DFT results

Crystal	Space group	Functional	Surface energy [J m-2]
Co3Ni4B3 (10-10) surface	P63mc, hexagonal	GGA-PBEsol	2.70